Calculated properties

RuScNi2O6 [R3] was studied in r2SCAN+U, where its volume equals 10.5 Å³/atom.
Within DFT-PBEsol, V2SnC MAX phase [P63/mmc] is found to have a volume of 13.2 Å³/atom.
Within DFT-r2SCAN, Ga2BaGeSiO8 [C2/c] (NM calculation) is found to have a volume of 15.3 Å³/atom.
LaCoGe2 [Cmcm] was studied in DFT-r2SCAN, where its volume equals 19.4 Å³/atom.
Pd13Se2 [P-1] was studied in DFT-r2SCAN, where its volume equals 15.4 Å³/atom.
PdTiS2 [P21/m] was studied in r2SCAN+rVV10, where its volume equals 17.4 Å³/atom.
Zn3O2S [P61] was studied in r2SCAN+rVV10, where its volume equals 13.8 Å³/atom.
HfFeNiO5 [Pca21] was studied in r2SCAN+U, where its volume equals 10.9 Å³/atom.
Within DFT-r2SCAN, Cr2TiZrGe2 [P21/m] is found to have a volume of 16.2 Å³/atom.
Ag2LiF6 [C2/c] was studied in HSEsol, where its volume equals 12.5 Å³/atom.
Ga2ScN3 [Imm2] was studied in DFT-r2SCAN, where its volume equals 11.7 Å³/atom.
Within DFT-r2SCAN, beta-diniobium carbide is found to have a volume of 14.1 Å³/atom.
Within r2SCAN+rVV10, La5Sb4P [I4/m] is found to have a volume of 33.4 Å³/atom.
Within DFT-r2SCAN, PtNi2Fe4 [Cmmm] is found to have a volume of 12.2 Å³/atom.
Sn3In2RuNb [R3m] was studied in DFT-r2SCAN, where its volume equals 22.6 Å³/atom.
Ni2MoP3 [P-6m2] was studied in r2SCAN+rVV10, where its volume equals 12.9 Å³/atom.